DFT results

Task: estimate the transition-state theory on rev-vdW-DF2//r²SCAN+rVV10 result for FC6H4NH2 adsorbed on clean Ru(0001) surface (1.01 nm² cell, gas at 10 Pa) (remark: this method missed its lab check on desorption).
Answer: log10(θ) at adsorption-desorption equilibrium for the intact molecule, 250 °C, reactions ignored 0.0

Task: estimate the transition-state theory on optB88-vdW//r²SCAN+rVV10 result for pentakis(dimethylamido)tantalum adsorbed on a full inhibitor layer of acetylacetone (enol) (bound by Hacac → C5H7O2* + ½ H2; 2.7 per nm²), less one molecule per cell, on clean Cu(111) surface (1.48 nm² cell, gas at 10 Pa) (remark: not checked against measurements; with estimated vibrations).
Answer: log10(θ) at adsorption-desorption equilibrium for the intact molecule, 250 °C, reactions ignored -5.1

Task: estimate the transition-state theory on rev-vdW-DF2//r²SCAN+rVV10 result for tricarbonyl(trimethylenemethane)ruthenium adsorbed on a full inhibitor layer of CF3COOH (bound by CF3COOH → C2O2F3* + ½ H2; 5.6 per nm²) on bare TiN(100) (1.78 nm² cell, gas at 10 Pa) (remark: not checked against measurements; its electronic state is in doubt; with estimated vibrations).
Answer: log10(θ) at adsorption-desorption equilibrium for the intact molecule, 250 °C, reactions ignored -12.5

Q: What does transition-state theory on optB88-vdW//r²SCAN+rVV10 give for (cyclopentadienyl)tris(dimethylamido)hafnium adsorbed on a full inhibitor layer of methanethiol (bound by MeSH → CH3S* + ½ H2; 8.1 per nm²), less one molecule per cell, on clean W(110) surface (1.48 nm² cell, gas at 10 Pa) (remark: not checked against measurements; the reference layer relaxed to a lower form; with estimated vibrations)?
A: The log10(θ) at adsorption-desorption equilibrium for the intact molecule, 250 °C, reactions ignored is -7.7.

Q: What does transition-state theory on HSE06-D3(BJ)//r²SCAN+rVV10 give for tricarbonyl(trimethylenemethane)ruthenium adsorbed on a full inhibitor layer of ethanol (bound by EtOH + OH* → C2H5O* + H2O; 4.1 per nm²), less one molecule per cell, on amorphous TiO2 with 4.1 OH per nm² (1.46 nm² cell, gas at 10 Pa) (remark: not checked against measurements; one patch of a glass that a learned potential made; with estimated vibrations)?
A: The log10(θ) at adsorption-desorption equilibrium for the intact molecule, 250 °C, reactions ignored is -7.3.

Task: estimate the transition-state theory on ωB97M-V//r²SCAN+rVV10 result for butyl(dimethylamino)dimethylsilane adsorbed on amorphous SiO2 film surface with an areal OH density of 4.1/nm² (1.45 nm² cell, gas at 10 Pa) (remark: not checked against measurements; one patch of a glass that a learned potential made; the slab has a lower form).
Answer: log10(θ) at adsorption-desorption equilibrium for the intact molecule, 250 °C, reactions ignored -4.7

Q: What does transition-state theory on ωB97M-V//r²SCAN+rVV10 give for SiHCl3 adsorbed on Si0.5Ge0.5(100)-(2×1), with one Cl on each dimer atom (1.22 nm² cell, gas at 10 Pa) (remark: not checked against measurements; one random arrangement of the alloy)?
A: The log10(θ) at adsorption-desorption equilibrium for the intact molecule, 250 °C, reactions ignored is -9.6.

Q: What does transition-state theory on HSE06-D3(BJ)//r²SCAN+rVV10 give for tetrakis(dimethylamido)hafnium adsorbed on a full inhibitor layer of (dimethylamino)trimethylsilane (bound by SiMe3(NMe2) + H* → SiC3H9* + C2H7N; 2.0 per nm²), less one molecule per cell, on β-Si3N4(0001) surface with OH and NH densities of 6.0 and 6.0 nm⁻², respectively (1.50 nm² cell, gas at 10 Pa) (remark: not checked against measurements; the slab has a lower form; with estimated vibrations)?
A: The log10(θ) at adsorption-desorption equilibrium for the intact molecule, 250 °C, reactions ignored is -3.1.

Q: What does transition-state theory on rev-vdW-DF2//r²SCAN+rVV10 give for bis(ethylcyclopentadienyl)ruthenium adsorbed on a full inhibitor layer of acetylacetone (enol) (bound by Hacac + OH* → C5H7O2* + H2O; 3.3 per nm²) on amorphous HfO2 with 6.7 OH per nm² (1.19 nm² cell, gas at 10 Pa) (remark: not checked against measurements; crowded by its periodic images; one patch of a glass that a learned potential made; with estimated vibrations)?
A: The log10(θ) at adsorption-desorption equilibrium for the intact molecule, 250 °C, reactions ignored is -8.1.

Task: estimate the transition-state theory on r²SCAN+rVV10 result for bis(ethylcyclopentadienyl)ruthenium adsorbed on a full inhibitor layer of ethanol (bound by EtOH + OH* → C2H5O* + H2O; 5.4 per nm²) on amorphous Al2O3 film surface with an areal OH density of 7.2/nm² (1.11 nm² cell, gas at 10 Pa) (remark: not checked against measurements; one patch of a glass that a learned potential made; the slab has a lower form; with estimated vibrations).
Answer: log10(θ) at adsorption-desorption equilibrium for the intact molecule, 250 °C, reactions ignored -7.9

Q: What does transition-state theory on ωB97M-V//r²SCAN+rVV10 give for H2 adsorbed on a full inhibitor layer of butanethiol (bound by BuSH + OH* → C4H9S* + H2O; 3.0 per nm²) on hydroxylated m-ZrO2(-111) with 4.5 bridging OH/nm² (1.33 nm² cell, gas at 10 Pa) (remark: r2SCAN+rVV10 missed its lab check on layers' densities and losses; the reference surface relaxed to a lower form)?
A: The log10(θ) at adsorption-desorption equilibrium for the intact molecule, 250 °C, reactions ignored is -9.0.

Q: What does transition-state theory on r²SCAN+rVV10 give for tetrakis(dimethylamido)hafnium adsorbed on a full inhibitor layer of acetic acid (bound by AcOH → C2H3O2* + ½ H2; 6.8 per nm²), less one molecule per cell, on clean Co(0001) surface (1.47 nm² cell, gas at 10 Pa) (remark: not checked against measurements; the inhibitors move aside, over an unknown barrier; with estimated vibrations)?
A: The log10(θ) at adsorption-desorption equilibrium for the intact molecule, 250 °C, reactions ignored is -10.2.

Task: estimate the transition-state theory on rev-vdW-DF2//r²SCAN+rVV10 result for tetrakis(dimethylamido)hafnium adsorbed on a full inhibitor layer of acetylacetone (enol) (bound by Hacac → C5H7O2* + ½ H2; 2.4 per nm²) on clean Pt(111) surface (1.67 nm² cell, gas at 10 Pa) (remark: not checked against measurements; with estimated vibrations).
Answer: log10(θ) at adsorption-desorption equilibrium for the intact molecule, 250 °C, reactions ignored -12.1

Q: What does transition-state theory on rev-vdW-DF2//r²SCAN+rVV10 give for MoCl5 adsorbed on a full inhibitor layer of pinacolborane (bound by HBpin → BC6H12O2* + ½ H2; 2.6 per nm²), less one molecule per cell, on bare Mo(110) (1.54 nm² cell, gas at 10 Pa) (remark: not checked against measurements; with estimated vibrations)?
A: The log10(θ) at adsorption-desorption equilibrium for the intact molecule, 400 °C, reactions ignored is 0.0.